DFT results

Compound & Space group & Theory & Remark & Net magnetic moment [μB/atom] \\
\hline
rhombohedral Ge$_3$As$_4$O$_{12}$ & No. 146 & PBE & - & 0.0 \\
triclinic Mo$_9$O$_{21}$(PO$_4$) & No. 1 & r2SCAN+U & - & 0.0 \\
Ge3SiO8 & Cmmm & r2SCAN & - & 0.0 \\
tetragonal TlAu$_2$VO$_4$ & No. 114 & r2SCAN & - & 0.0 \\
orthorhombic YbGa & No. 63 & r2SCAN & - & 0.0 \\
cubic Cr$_2$OsN$_4$ & No. 227 & r2SCAN & - & 0.0 \\
tetragonal BaVSi$_2$O$_7$ & No. 87 & r2SCAN+U & - & 0.0 \\
MgMn2N2 & I4/mmm & r2SCAN & - & 0.0 \\
tetragonal calcium gadolinium aluminate & No. 107 & r2SCAN & - & 0.0 \\
tetragonal TiNbAs & No. 139 & r2SCAN & - & 0.0 \\
Mg3Zr4In13 & P4/m & r2SCAN & - & 0.0 \\
LiMnAs & F-43m & r2SCAN & - & 0.0 \\
orthorhombic CsCeCdSe$_3$ & No. 63 & r2SCAN & - & 0.0 \\
rhombohedral Mg$_5$Au$_6$Sn$_9$ & No. 160 & r2SCAN & - & 0.0 \\
Ac2MnPdO6 & C2/m & r2SCAN+U & the magnetic order is undecided & 0.0 \\
rhombohedral K$_2$Pd$_3$Pb$_4$ & No. 166 & r2SCAN & - & 0.0 \\
ZrFeSb & Pnma & PBE & - & 0.0 \\
La3O3TeI & P4/nmm & r2SCAN+rVV10 & - & 0.0 \\
monoclinic antimony(III) phosphate & No. 11 & r2SCAN+U & - & 0.0 \\
monoclinic LiCrVO$_3$ & No. 5 & r2SCAN+U & - & 0.0 \\
orthorhombic Sm$_2$MnRu$_2$RhSi$_4$ & No. 21 & r2SCAN & 4f moments left out; the magnetic order is undecided & 0.3 \\
hexagonal Y$_5$Pt$_3$ & No. 193 & r2SCAN & - & 0.0 \\
tetragonal TlCuSe & No. 129 & r2SCAN+rVV10 & - & 0.0 \\
rhombohedral FeAl$_2$CrO$_6$ & No. 146 & r2SCAN+U & - & 0.2 \\